Formula & Case & Functional & Remark & XPS chemical shift ΔE$_b$ of the In 3d level relative to its mean in the defect-free film [eV] \\
\hline
amorphous In-Zn oxide (In:Zn = 1:1) & In atom (neighbours O at 2.09, 2.13, 2.13, 2.17 and 2.24 Å; nearest metal Zn at 2.89 Å), defect-free, quenched sample 7 & r2SCAN ΔSCF & not checked against measurements; a learned potential made the glass & -0.26 \\
non-crystalline InGaZnO$_4$ formed by cooling at 270 kelvin per picosecond & In atom (with a share of the trapped electrons; neighbours O at 2.16, 2.28, 2.37 and 2.57 Å; nearest metal Zn at 2.99 Å; 2.62 Å from the defect) at interstitial H (charge -1; as a hydroxyl; nearest metals In at 2.4 Å, In at 2.6 Å, Zn at 2.6 Å, Zn at 2.8 Å and Ga at 2.9 Å) & HSE06 ΔSCF on r2SCAN geometries & not checked against measurements; a learned potential made the glass; it may ionize in a larger cell; metals trap two of the electrons, and in HSE06 such forms are almost never as stable as charge +1; includes a lasting rearrangement of the glass; without the cell's charged background, about 0.2 eV higher per unit of positive charge & -0.69 \\
In-Ga-Zn oxide (amorphous, 2:1:1 metal atomic ratio) & In atom (with a share of the trapped electrons; neighbours O at 2.17, 2.18, 2.20, 2.37 and 2.37 Å; nearest metal In at 2.86 Å; 2.74 Å from the defect) at interstitial H (charge -1; as a hydroxyl; nearest metals Zn at 2.6 Å, Ga at 2.7 Å, In at 2.7 Å, In at 2.7 Å and Zn at 3.1 Å) & r2SCAN ΔSCF & not checked against measurements; a learned potential made the glass; it may ionize in a larger cell; metals trap two of the electrons, and in HSE06 such forms are almost never as stable as charge +1; without the cell's charged background, about 0.2 eV higher per unit of positive charge & -0.31 \\
amorphous In-Ga-Zn oxide (In:Ga:Zn = 5:1:6) & In atom (with a share of the trapped electrons; neighbours O at 2.12, 2.15, 2.16, 2.22 and 2.52 Å; nearest metal Zn at 2.94 Å; 4.73 Å from the defect) at interstitial H (charge -1; as a hydroxyl; nearest metals In at 2.6 Å, In at 2.6 Å, In at 2.6 Å, Ga at 2.7 Å and Zn at 2.9 Å) & r2SCAN ΔSCF & not checked against measurements; a learned potential made the glass; it may ionize in a larger cell; metals trap two of the electrons, and in HSE06 such forms are almost never as stable as charge +1; includes a lasting rearrangement of the glass; without the cell's charged background, about 0.2 eV higher per unit of positive charge & -0.49 \\